First-principles data

We ran WC on lead on the tin site in A15 V₃Sn in Pm-3n (x_Pb = 25%) (remark: doubtful) and found that its density of states within about 0.4 eV of the Fermi level is 1.215 states/eV per atom.